First-principles data

O vacancy with added S near the amorphous SiO<sub>2</sub>/amorphous InGaZnO<sub>4</sub> interface (model 2) (d<sub>int</sub> = 0.5 Å (in a-InGaZnO<sub>4</sub>, from interface #2)) was studied in HISS (remark: one site in one model; shallow levels aren't counted), where its lowest-formation-energy charge state with the Fermi level at the valence band edge of amorphous InGaZnO<sub>4</sub> equals 1 e and its q at E<sub>F</sub> = E<sub>CBM</sub> of amorphous InGaZnO<sub>4</sub> equals 0.00 e.